Simulation summary

At the DFT (r2SCAN) level, ScAlWO6 (P312, trigonal) shows an energy of formation of -3.00 eV per atom.